Calculated properties

Formula, Case, Method, Remark, Binding energy (positive if bound) relative to interstitial F 4.7 Å into the amorphous Si4O5N2 (Fermi level at the VBM of Si) [eV], Binding energy (positive if bound) relative to interstitial F 4.7 Å into the amorphous Si4O5N2 (Fermi level at mid-gap of Si) [eV], Binding energy (positive if bound) relative to interstitial F 4.7 Å into the amorphous Si4O5N2 (Fermi level at the CBM of Si) [eV]
Si dangling bond (backed by two N and one O) with added F near the interface of Si4O5N2 on Si(001), 4.1 Å into the amorphous Si4O5N2 from interface 1, HSE, "one site in one model; the site was built around H, so may be tight; a lower structure may be missing; not checked against measurements", 2.52, 1.95, 1.39